r2SCAN+rVV10 gives Pb₂OS [No. 129] a magnetic moment of 0.00 μB per atom.

The DFT code (rVV10) predicts that SiO₂ zeolite TON with 0 bridging CH₂ groups has a bulk modulus under hydrostatic strain of 23.5 GPa, an εs of 3.64 and an Eb(H₂O) of 37.8 kJ mol⁻¹.

r2SCAN predicts that SmRu2CP [Cmcm] has a theoretical density of 8.81 g/cm³, an E_compound − E_competing phases of -38 meV atom⁻¹ and a Fermi-level density of states of 0.31 per eV per atom.

r2SCAN predicts that RhPtSb [No. 62] has a theoretical density of 13.55 g/cm³, an E_compound − E_competing phases of 53 meV atom⁻¹, an atomisation energy per atom of 4.86 eV per atom and a Fermi-level density of states of 0.27 per eV per atom.

r2SCAN predicts that SmCo2P2 [I4/mmm] has a ΔEf of -1.02 eV per atom.

r2SCAN+rVV10 gives TlBiO₂(NO₃)₂ [No. 13] a magnetic moment of 0.00 μB per atom.

PBEsol predicts that Si: the Si(001) surface with 1 C, 2 Si and 2 H added, structure f97d5d has an energy relative to the starting structure of -0.87 eV.

rev-vdW-DF2 gives Ga₂TeSe [No. 160] a theoretical density of 5.13 g/cm³ and an E_compound − E_competing phases of 29 meV atom⁻¹.

r2SCAN+rVV10 predicts that the (001) surface of Li3NpO5 [C2/m] has an ionization potential (semilocal DFT) of 7.58 eV and a χ (semilocal DFT) of 6.45 eV.

LDA (rigid bands) predicts that H|Si2|F at −1.7% strain with 15×10¹² electrons per cm² has a bandgap Stark shift of -28 meV.

r2SCAN+rVV10 predicts that NePt₃O₄ [No. 223] (treated as non-magnetic) has a ΔEf of -0.44 eV per atom.

r2SCAN gives YIr₄B₄ [No. 86] a theoretical density of 13.07 g/cm³, an E_compound − E_competing phases of -16 meV atom⁻¹, an atomisation energy per atom of 7.00 eV per atom and a Fermi-level density of states of 0.24 per eV per atom.

optB86b-vdW predicts that MgB₂C₂ [No. 166] has an average volume per atom of 8.8 Å³ per atom.

r2SCAN gives MgZnSnO₄ [No. 74] an average volume per atom of 11.5 Å³ per atom.

r2SCAN+rVV10 gives the (110) face of Heusler Ru₂TiSi a surface energy of 3.02 J m⁻².

HSE06 gives RbLuO₂ [No. 166] a theoretical VBM–CBM gap of 5.04 eV.